Q: What does rev-vdW-DF2 give for Rh(111) with adsorbed CH₃CCHC?
A: The shortest adsorbate-to-substrate C–Rh bond distance is 1.93 Å, the r_max(C–C), adsorbate-internal bonds is 1.51 Å and the internal C-H bond length of the adsorbate is 1.10 Å.